Simulation summary

| Compound | Symmetry | Theory | E<sub>form</sub> [eV per atom] |
|---|---|---|---|
| KBiVBr<sub>6</sub> | P-31c, trigonal | r²SCAN+U+rVV10 | -1.2 |
| ZrTiMoPt | F-43m | r2SCAN meta-GGA | -0.6 |
| SnNb(PO<sub>4</sub>)<sub>2</sub> | C2/m, monoclinic | r2SCAN meta-GGA | -2.3 |
| CaBiF5 | C2/c | r2SCAN meta-GGA | -3.2 |